DFT results

With EV93, we obtain for TiRhCoTl [I-4m2] (on the lattice of TiRhCoCd) a density of electronic states g(E) within roughly 0.2 eV on either side of the Fermi level of 0.425 states/eV per atom, an average Fermi velocity of 3.547 10⁵ m/s, a spin polarisation near the Fermi level of 76.11 % and a maximum atom-resolved spin moment of 1.040 μ_B.
With r2SCAN, we obtain for KLaSn2O6 [P4/mmm, #123] (+2.4% strain along the [100] axis, no transverse cell relaxation) an average electron effective mass of 0.22 m_e.
With SevenNet-0 (machine-learned potential), we obtain for Ba2Cu2Cd2Te5 [C2/m] (remark: without LO-TO splitting) a top zone-centre optical mode of 146 cm-1.
Calculations on HfTa3V4 [P4/mmm] with PET-OMat-S (machine-learned potential) (remark: without LO-TO splitting) yield a top zone-centre optical mode of 238 cm-1.
Calculations on ZnAuSb [P63mc] (-1.5% biaxial strain in the (0001) plane) with PBEsol yield a density of electronic states g(E) within roughly 0.2 eV on either side of the Fermi level of 0.407 states/eV per atom and an average in-plane normal stress (+ tensile, − compressive) of -0.943 GPa.
Calculations on W2Ta2S5Te3 [P3m1, #156] with HLE17 yield a calculated band gap of 0.0 eV.
Calculations on LaAg2Al2 [I4/mmm, #139] with SG4 yield a calculated band gap of 0.0 eV.
With r2SCAN, we obtain for In2Ga5P7 [R3m, #160] a m_h* (harmonic average over directions) of 0.315 m_e.
Calculations on Co4ZnGaN2 [P-6m2, #187] with LDA+SOC yield a density of electronic states g(E) within roughly 0.2 eV on either side of the Fermi level of 0.508 states/eV per atom.
Calculations on Mo3Zn [Pm-3n, #223] with MS-B86bl yield a V/N of 15 Å³/atom.
Calculations on CsRbMgPb [Ama2, #40] with PET-MAD-S 1.6 (machine-learned potential) yield a V/N of 48 Å³/atom.
Calculations on LaVGeN [P4/nmm, #129] (keeping the LaNiGeN lattice) with r2SCAN yield a mean nearest-neighbor separation of 2.106 angstrom and a mean bond length between the V site and its 4 nearest neighbours of 2.446 angstrom.